First-principles data

| Formula | Symmetry | Method | Remark | Energy of mixing from Cd2Sn2As3Sb and Cd2Sn2P3Sb in the C2 structure [meV/atom] |
|---|---|---|---|---|
| Cd2Sn2As2PSb | C2 | HSE12 | doubtful: it includes the strain energy of another functional's geometry | -2.883 |